Calculated properties

When Na2BaCuGaSi3 (space group Pmn2_1) (temperature: 300, carriers: electrons, doping: 19) is calculated with DFT (r2SCAN), the mobility of electrons at 300 K by AMSET along the second-best axis is 54 cm²/(V s), the share of polar phonons in the pure crystal's scattering of electrons at 300 K is 97 %, the rate at which polar phonons scatter electrons in the pure crystal at 300 K is 55.5 per ps, the mobility with 10¹⁹ electrons per cm³ at 300 K by AMSET is 81 cm²/(V s), the conductivity with 10¹⁹ electrons per cm³ at 300 K by AMSET is 129 S/cm and the peak power factor with electrons at 300 K by AMSET along the best axis is 103.5 μW/(cm K²).